Computed values

transition-state theory on r²SCAN+rVV10 gives H2O adsorbed on a full inhibitor layer of bis(dimethylamino)dimethylsilane (bound by SiMe2(NMe2)2 → SiC6H17N2* + ½ H2; 0.7 per nm²) on bare Co(0001) (1.47 nm² cell) (remark: this method missed its lab check on layers' densities and losses) an Arrhenius activation energy E_a,des for desorption of the intact molecule, T = 250 °C of 0.38 eV, a log₁₀ of the Arrhenius prefactor for desorption of the intact molecule, in s⁻¹, at 250 °C of 15.0, a log10 of the rate coefficient for molecular desorption in s⁻¹ at 150 °C of 10.4, a log10 of the rate coefficient for molecular desorption in s⁻¹ at 250 °C of 11.3, a log10 of the rate coefficient for molecular desorption in s⁻¹ at 350 °C of 11.9 and a log10 of the rate coefficient for molecular desorption in s⁻¹ at 450 °C of 12.3.
transition-state theory on optB88-vdW//r²SCAN+rVV10 predicts that tetrakis(tert-butoxo)hafnium adsorbed on a full inhibitor layer of (dimethylamino)trimethylsilane (bound by SiMe3(NMe2) + H* → SiC3H9* + C2H7N; 2.8 per nm²), less one molecule per cell, on amorphous SiO2 surface with an OH density of 4.1 nm⁻² (surface cell area 1.45 nm²) (remark: not checked against measurements; one patch of a glass that a learned potential made; the slab has a lower form; with estimated vibrations) has an Arrhenius activation energy E_a,des for desorption of the intact molecule, T = 250 °C of 1.27 eV, a log10 of the rate coefficient for molecular desorption in s⁻¹ at 150 °C of 5.7, a log10 of the rate coefficient for molecular desorption in s⁻¹ at 250 °C of 8.6 and a log10 of the rate coefficient for molecular desorption in s⁻¹ at 350 °C of 10.6.